formula & symmetry & case & method & remark & substitution energy E_sub [eV] \\
\hline
Cd3ZnS4 & P3m1 & Sb substituting for Zn, under -2.4% of biaxial strain in the (0001) plane (on the ordered crystal's own axes), 1 in 4 & SevenNet-l3i5+D3(BJ) (machine-learned potential) & - & 2.02 \\
SnGe3 & No. 164 & indium replacing germanium (InGe) (site 2 of 3), sublattice concentration 1/24 & GGA-PBEsol & - & 0.57 \\
Bi3SbSe3Te3 & - & iodine replacing selenium (ISe) (next to 3 Bi) in a sheet, sublattice concentration 1/6 & r²SCAN & - & 0.43 \\
corundum-type indium oxide & No. 167 & gallium replacing indium (GaIn), sublattice concentration 1/12 & GGA-PBE & doubtful: it includes the strain energy of another functional's geometry & -0.37 \\
Ge3Si & No. 186 & boron replacing germanium (BGe) (next to 1 Ge and 3 Si), 1-in-24 doping, with -1.6% equibiaxial strain parallel to (0001) & PET-OMat-S (machine-learned potential) & - & 0.53 \\
InGaP2 & No. 156 & cadmium replacing indium (CdIn) (site 3 of 3), sublattice concentration 1/9 & PET-OMat-S (machine-learned potential) & - & 0.77 \\
TaNbC & No. 156 & boron replacing carbon (BC), sublattice concentration 1/9 & AM05 & doubtful: it includes the strain energy of another functional's geometry & 0.71 \\
Ga5AlAs6 & P3m1 & Zn substituting for Ga (site 3 of 5), 1 in 20 & PBE+D3 & doubtful: it includes the strain energy of another functional's geometry & 0.55 \\
Hf2ZrSe5Te & P3m1 & Sb substituting for Te, 1 in 4 & rev-vdW-DF2 & doubtful: it includes the strain energy of another functional's geometry & 1.33 \\
ZrSSe & No. 12 & phosphorus replacing sulfur (PS), sublattice concentration 1/12 & PET-MAD-S 1.6+D3(BJ) (machine-learned potential) & - & 2.44 \\
TaNbN2 & No. 174 & phosphorus replacing nitrogen (PN) (next to 2 Nb and 3 Ta), sublattice concentration 1/18 & GGA-PBE & doubtful: it includes the strain energy of another functional's geometry & 3.82 \\
In2TeSe & - & arsenic replacing tellurium (AsTe) in a sheet, sublattice concentration 1/9 & PET-MAD-S 1.6 (machine-learned potential) & - & 0.79 \\
Hg2SeTe & P3m1 & Zn substituting for Hg (next to 1 Se and 3 Te), 1 in 18 & MACE-MPA-0 (machine-learned potential) & - & -0.74 \\
erlichmanite (osmium disulfide) & - & nitrogen replacing sulfur (NS), sublattice concentration 1/32 & MACE-MPA-0 (machine-learned potential) & - & 3.07 \\
Cd3SSe2 & No. 8 & arsenic replacing sulfur (AsS) (site 1 of 2), sublattice concentration 1/6 & r²SCAN & - & 2.37 \\
Ti3Al (trititanium aluminide) & No. 194 & germanium replacing aluminum (GeAl), sublattice concentration 1/6 & SevenNet-l3i5 (machine-learned potential) & - & -0.64 \\
Al2PAs & R3m & Cd substituting for Al (next to 3 As and 1 P), 1 in 14 & GGA-PBE & doubtful: it includes the strain energy of another functional's geometry & 1.84 \\
chalcopyrite copper gallium telluride & - & antimony replacing tellurium (SbTe), sublattice concentration 1/16 & PET-OMat-S (machine-learned potential) & - & 0.70 \\
MgZnO2 & No. 8 & tin replacing zinc (SnZn) (site 2 of 3), sublattice concentration 1/6 & GGA-PBEsol & - & 1.66 \\
HfTaNbC3 & P3m1 & Na substituting for Hf, 1 in 4 & GGA-PBE & - & 4.92 \\
InGaAl2O6 & No. 146 & zinc replacing aluminum (ZnAl) (site 2 of 2), sublattice concentration 1/8 & GGA-PBE & - & 5.80 \\
CdHgTe2 & P3m1 & Ga substituting for Hg, 1 in 9 & PBE+D3 & doubtful: it includes the strain energy of another functional's geometry & -0.14 \\
LaY2LuO6 & No. 156 & magnesium replacing lutetium (MgLu), sublattice concentration 1/4 & LDA & doubtful: it includes the strain energy of another functional's geometry & 5.36 \\
VNb2CN2 & P-6m2 & Mo substituting for V, 1 in 4 & MACE-MPA-0 (machine-learned potential) & - & 0.71 \\